Computed values

crystal, symmetry, case, theory, net magnetic moment [μB/atom]
NbNiCo4, F-43m, on the lattice of NbRhCo4, LDA (VWN), 0.6